Calculated properties

Within HSE06 hybrid DFT, RbGeIO6 (P312) is found to have a formation energy of -1.03 eV per atom.

Within r2SCAN meta-GGA, Ba3SrLu2Bi2O12 (P-4m2) is found to have a formation energy of -2.65 eV per atom.

Ba2OTe (P4/nmm) was studied in r2SCAN meta-GGA, where its formation energy equals -2.49 eV per atom.

Within r2SCAN meta-GGA, TlSbO3 (P-31c) is found to have a formation energy of -1.40 eV per atom.